According to r²SCAN, TiPt2Zn2 (Cmmm, orthorhombic) has a smallest zinc–zinc separation d_min of 2.43 Å, a first-neighbor distance r(Pt–Zn) of 2.68 Å and a first-neighbor distance r(Ti–Zn) of 2.68 Å.
According to r²SCAN, ZrTi4N2 (R-3m, rhombohedral) has a first-neighbor distance r(Ti–N) of 2.07 Å and a smallest zirconium–zirconium separation d_min of 3.01 Å.